DFT results

Task: estimate the PBEsol+U result for cubic perovskite barium metatitanate (biaxially strained by +1% in the (001) plane).
Answer: calculated energy gap 1.98 eV
Measurements on unstrained BaTiO3 (Pm-3m) find a band gap of 3.41 eV (thermal gap from high-temperature equilibrium conductivity (above 600 C), conductivity minimum vs PO2).

Q: What does PET-OMat-S (machine-learned potential) give for L10 AgAu (P4/mmm) (uniaxial [100] strain of +2%)?
A: The energy difference ΔE with respect to the unstrained lattice is 1.100 meV atom⁻¹ and the σ_uniaxial (tensile > 0) is 0.910 GPa.